Simulation summary

HgGaAlTeS$_2$Se (space group P1) by optB86b-vdW (remark: doubtful: it includes the strain energy of another functional's geometry) -> excess enthalpy over a mechanical mixture of P1 HgGaAlS$_3$Se and P1 HgGaAlTe$_3$Se 11.03 meV atom⁻¹